non-crystalline C38Si38H24 (ρ = 2.109 g/cm³); r2SCAN+rVV10 (remark: a learned potential made the glass); harmonic heat capacity (500 K): 1.17 J/(g K); harmonic heat capacity (600 K): 1.26 J/(g K)